| compound | symmetry | functional | real permittivity ε′ at 633 nm | imaginary relative permittivity (2nk) at 633 nm |
|---|---|---|---|---|
| AlPtSi | F-43m | r²SCAN | -5.8 | 2.3 |
| ZnNiLa | C2/m | r²SCAN | -4.1 | 18 |
| CaAu3Ga2 | P63/mmc | r²SCAN | -11 | 22 |
| Al4Rh5Fe | P4/mmm | r²SCAN | 4.2 | 18 |
| BiSn2In | P4/mmm | r2SCAN+rVV10 | -29 | 21 |
| SrAuIn3 | I4mm | r²SCAN | -6.5 | 20 |
| La4Sb2Te | I-42d | r2SCAN+rVV10 | 0.49 | 4.6 |
| Ag4PoSe | Amm2 | r²SCAN | 9.1 | 8.1 |
| Cu2ZrHfGe4 | P4mm | r²SCAN | 3.9 | 23 |
| BiIn4Mg3 | C2/m | r²SCAN | -33 | 21 |
| NiMg2Y | Cmcm | r²SCAN | -5.4 | 22 |
| InNbCo2 | P4/mmm | r²SCAN | 14 | 25 |
| Ag4BaGe2 | Cmmm | r²SCAN | -3.0 | 12 |
| InScSr | P4/nmm | r²SCAN | 2.5 | 16 |
| Zn6Ni | Cmcm | r²SCAN | -6.7 | 25 |
| InNb3Ta2 | P4/mmm | r²SCAN | -2.7 | 25 |
| Sc2SiSb | Cmcm | r²SCAN | 8.0 | 16 |
| NbSeS | P-6m2 | r2SCAN+rVV10 | 11 | 5.3 |
| Sn4As3Se | Cmmm | r2SCAN+rVV10 | 0.30 | 47 |
| BaAg2GaAl | Imm2 | r²SCAN | -9.4 | 19 |
| Pt5Ga3 | Pbam | r²SCAN | -5.3 | 26 |
| MnTi6As2 | P-62m | r²SCAN | -2.4 | 22 |
| Li6Sb2S7 | C2/m | r²SCAN | 6.2 | 2.7 |
| Zn4Ag5Cu2 | C2/m | r²SCAN | -19 | 8.5 |
| AlZn3Cu4Ca2 | P-4m2 | r²SCAN | -19 | 8.8 |
| AlAgMg4 | I422 | r²SCAN | -26 | 17 |
| La2Ir4GaAs3 | P-4m2 | r²SCAN | 3.3 | 15 |
| Y6As2P3S | C2/m | r²SCAN | 9.5 | 7.2 |
| Pt2PdW | P4/mmm | r²SCAN | -4.2 | 28 |
| Ga3PtMg3 | C2/m | r²SCAN | -10 | 25 |
| In3Rh2Ni | P-3m1 | r²SCAN | -1.6 | 12 |
| AuNiCa2 | Amm2 | r²SCAN | -3.9 | 16 |